Calculated properties

Compound & Space group & Theory & Density of states at the Fermi energy [states/eV per atom] & Degree of spin polarisation around EF [%] & Highest spin magnetic moment among all atomic sites [Bohr magnetons] \\
\hline
Mn4Sb3As & P-6m2 & revTPSS & 0.497 & -3.63 & 3.341 \\